Calculations on Co3 Fe1 Pd2 (space group P-3m1, #164) with DFT-r2SCAN yield a volume of 12.7 Å³/atom.